When the aqueous conversion of [Hg(C2H4NO2)2(H2O)2] (distorted octahedral, singlet, ligand bound by 2 amine N and 2 carboxyl O) to [Hg(C2H4NO2)2] (seesaw, singlet, ligand bound by 2 amine N and 2 carboxyl O) (balanced by liquid water; ligand, in any protonation state: glycinate) is calculated with LC-ωPBE-D3(BJ)/SMD//B3LYP-D4 with no outer waters (remark: not checked against measurements), the standard Gibbs energy change at 25 °C is -21.9 kJ/mol.
We ran r2SCAN molecular dynamics on one impact of a neutral 25 eV Ar atom on α-cristobalite SiO₂(101) with Si–H at a density of 4.9 nm⁻² (incidence ⊥ surface, H 0.66 Å off the incident axis at height 0.8 Å, Si 1.16 Å off it at depth 0.5 Å, slab T = 0 K, depth from the top host atom (+ below, − above)) (remark: one trajectory, not a mean) and found that its distance from the projectile to its nearest atom (at 1.2 fs) is 2.96 Å, its distance from the projectile to its nearest atom (at 7.1 fs) is 2.34 Å, its distance from the projectile to its nearest atom (at 13 fs) is 1.81 Å, its distance from the projectile to its nearest atom (at 19 fs) is 1.47 Å, its distance from the projectile to its nearest atom (at 26.1 fs) is 2.09 Å and its distance from the projectile to its nearest atom (at 33.5 fs) is 2.05 Å.